Calculated properties

When a Si atom (in Cl2Si; bonded to 2 Cl, and to 4 W of the surface) of reacted Si2Cl6 (split into ClSi (on W), Cl2Si (on W) and 3 × Cl (on W)) on W(110) (clean surface) (coverage 0.88 per nm²) is calculated with r2SCAN ΔSCF on r2SCAN+rVV10 geometries (remark: its lab check passed, but had no case like this; other products may be lower), the Si 2p3/2 core-level binding energy relative to E$_F$ (calibrated against one experimental peak) is 100.15 eV.
When an O vacancy near the interface of amorphous Al2O3 on amorphous SiO2 (3.0 Å into the amorphous SiO2 from interface 2, at a site bonded to 2 Si) is calculated with HSE06 hybrid DFT (remark: one site in one model; not converged with the cell's size; this method missed its lab check; includes rebonding), the ΔQ = (Σ m$_i$ ΔR_i²)^½ between charge states +2 and 0 is 20.4 amu^½ Å.